First-principles data

Crystal & Case & Theory & Isotropic ¹³C hyperfine coupling a [MHz] & Axial ¹³C hyperfine coupling b (A∥ = a + 2b) [MHz] & Net spin on the atom (in its Voronoi cell) [electrons] \\
\hline
3C-SiC & copper on the silicon site (Cu_{Si}), 3C polytype, charge -1, spin 1, about C3v symmetry, nucleus: C with 3 Si at 1.84 to 1.86 Å and 1 Cu at 2.02 Å, 2.02 Å from the atom with the most spin, mean of 3 alike & DD-PBE0 on HSE06 geometries & 28.5 & 14.1 & 0.311 \\